Calculated properties

Al₂Cd₃La (space group P6/mmm) | HSE06 | bulk modulus 59 GPa
Cd₂Pb₄SeTe₅ (space group P3m1) | PET-OMat-S (machine-learned potential) | bulk modulus 41 GPa
AlGaIn₂Sb₄ (space group P4̄m2) | PBEsol | bulk modulus 46 GPa
Ni₃N (space group P6̄m2) | PET-OMat-S (machine-learned potential) | bulk modulus 212 GPa
AlGaS₂Se (space group Cm) | PET-OMAD-S (machine-learned potential) | bulk modulus 31 GPa
HgZnTeSe (space group Cm) | PET-MAD-S 1.6 (machine-learned potential) | bulk modulus 48 GPa
Al₂Pt₃PdZr₂ (space group P3m1) | PBEsol | bulk modulus 185 GPa
ZrW2S5Se (space group Cm) | rVV10 | bulk modulus 45 GPa
AgCa₂Sb (space group Fm3̄m) | PBEsol | bulk modulus 46 GPa
Ba2SrCaO4 (space group P2/m) | PET-MAD-S 1.6+D3(BJ) (machine-learned potential) | bulk modulus 85 GPa
Ga₅RuHf (space group P4/mmm) | HSE06 | bulk modulus 121 GPa
GaIn₆ScN₈ (space group P3m1) | PET-OMAD-S (machine-learned potential) | bulk modulus 140 GPa
Ag₃Cu (space group Pm3̄m) | EAM (force field) | bulk modulus 119 GPa
Cd4SSeTe2 (space group R3m) | Stillinger-Weber (force field) | bulk modulus 48 GPa
Ga₂ZnRu (space group P4/mmm) | r2SCAN (remark: doubtful: it relaxed to a cell whose proportions differ from the given one's by over 8%) | bulk modulus 155 GPa
SnCa₂GeS₄ (space group P2/m) | SevenNet-l3i5 (machine-learned potential) | bulk modulus 52 GPa
In₄Ni₃Cu (space group Im3̄m) | HSE06 | bulk modulus 122 GPa
Gd3RbNa2S6 (space group C2/m) | HSE06 | bulk modulus 44 GPa
InBN₂ (space group P4̄m2) | PBEsol | bulk modulus 219 GPa
Nb2Ru6B (space group Fm-3m) | HSE06 | bulk modulus 309 GPa
AlAgPdPt (space group P4mm) | PET-OMat-S (machine-learned potential) | bulk modulus 141 GPa
LaPbO₂F (space group P2₁/m) | HSE06 | bulk modulus 42 GPa
PbZn₂AuCa (space group I4mm) | PBEsol | bulk modulus 56 GPa
ZnAu₃Ag₂ (space group P4/mmm) | PBEsol | bulk modulus 145 GPa